First-principles data

Formula & Symmetry & Theory & Result & experiment \\
\hline
orthorhombic Au$_{10}$SnSr & Pmmm, orthorhombic & r²SCAN & avg. Im ε$_{inter}$ for λ from 800 to 2500 nm 44 & - \\
WFe4Pt5 & P4/mmm & r²SCAN & shear modulus G 105 GPa; Young's modulus 273 GPa; Poisson ratio 0.30; D$_{calc}$ 16.2 g/cm³; K 231 GPa; universal elastic anisotropy index 0.68 & - \\
ZnIn2CrCl6 & Cm & r²SCAN+U+rVV10 shifted to the HSE06 gap & refractive index in the long-wavelength limit 1.92; electronic dielectric constant 3.68; refractive index n (λ = 589 nm) 1.97; birefringence in the long-wavelength limit 0.021; birefringence at a wavelength of 589 nm 0.025; Abbe number 26 & - \\
beta1-AlCu$_3$ & - & r²SCAN & E$_f$ -0.18 eV atom⁻¹ & AlCu3 (phase not stated): formation enthalpy = -16.8 kcal/mol (298 K) \\